trigonal Cd₂ZnS₃ (112̄0) in P3m1, slab thickness = 6.1 Å; HSE06+D3(BJ); theoretical smallest direct gap: 2.944 eV
orthorhombic lanthanum tritelluride in Cmcm; LDA (VWN); density of states within about 0.2 eV of the Fermi level: 0.250 states/eV per atom
chalcopyrite lithium gallium ditelluride, aluminum atom occupying a gallium lattice site, 1-in-10 replacement; r²SCAN; lattice constant a: 6.373 Å; lattice constant c: 11.83 Å; mean distance from the doped site to its 4 nearest neighbours: 2.628 Å; change in volume per atom: 0.018 %
CdCl2-type CoCl2 in R-3m, sheet, 1 layer; LDA; work function: 5.9 eV
rhombohedral LiCa₃MgB₃N₆ in R3̄m; LDA (remark: doubtful: it includes the strain energy of another functional's geometry); formation energy: -1.3 eV per atom
hexagonal tin(IV) oxide in P6₃mc, two-dimensional structure, 1L nanosheet; GLLB-SC; electron effective mass: 0.40 electron masses
monoclinic ZrTa₂Mo₃C₆ in P2/m; MACE-MPA-0 (machine-learned potential); formation energy: -0.3 eV per atom
monoclinic ZnPS₃ in C2/m; PET-MAD-S 1.6+D3(BJ) (machine-learned potential); volume: 20 Å³ per atom
rhombohedral Na₄TlCl₄Br (112̄0) in R3̄m, slab thickness = 4.1 Å; GGA-PBE; ionization energy: 6.3 eV
rutile-type silicon(IV) oxide (100), slab thickness = 4.2 Å; GGA-PBE; ionization energy: 8.9 eV; vs lab value: SiO2 (amorphous): ionisation energy 9.4 eV
orthorhombic aluminum orthoniobate in Pnc2, neutral antisite niobium on the aluminum sublattice, periodic cell with 48 atoms; GGA-PBEsol; net spin moment of the cell: 2 μB; largest spin moment on one atom: 0.374 μB
RuO2 in P42/mnm, W substituting for Ru, 1 in 8; GGA-PBEsol; density of states within about 0.4 eV of the Fermi level: 0.615 states/eV per atom
W2MoN3 in Cm, (010) surface, 8.6 Å film; GGA-PBEsol; density of states within about 0.2 eV of the Fermi level: 0.557 states/eV per atom
monoclinic LaLuTaNbO₈ in P2; TPSS; hole mass (harmonic mean over directions): 1.910 m_e
trigonal Hf₂SSe₂Te in P3m1, neutral antisite sulfur on the tellurium sublattice, 24-atom supercell, elemental reference states; PET-MAD-S 1.6 (machine-learned potential) (remark: doubtful: it includes the strain energy of another functional's geometry); formation energy: -1.3 eV
orthorhombic W₃Mo₂Si₁₀ in Fmmm; r²SCAN; volume: 13 Å³ per atom
C54 TiSi2 in Fddd, neutral Ti vacancy, under +2.4% of biaxial strain in the (001) plane, 36-atom cell, Si-rich; SevenNet-l3i5 (machine-learned potential); formation energy: 1.7 eV
TaAl in P-6m2; EAM (force field) (remark: doubtful: it relaxed to a cell whose proportions differ from the given one's by over 8%); volume: 18 Å³ per atom
monoclinic AlGaCuO₄ in Cm; MACE-MPA-0 (machine-learned potential); volume: 11 Å³ per atom
tetragonal Cd₂ZnS₂Se (100) in I4̄m2, slab thickness = 4.1 Å; GGA-PBEsol; mean distance to the nearest neighbour: 2.370 Å; distance between the film's outermost nuclei: 4.315 Å; shortest distance between two atoms: 2.234 Å
monoclinic Mn₃CoPt₂Ni₂ in C2/m; GGA-PBEsol; spin polarisation near the Fermi level: -3.20 %; largest spin moment on one atom: 3.181 μB
HgZnO2 in P3m1; PBE0+D3(BJ); theoretical smallest direct gap: 1.022 eV
rhombohedral Ag₃NbTeS₃ in R3m; r²SCAN; volume: 29 Å³ per atom
monoclinic YBi₂SbS₆ in Cm, two-dimensional structure, 1L nanosheet; HSE06@PBE; theoretical band gap: 1.7 eV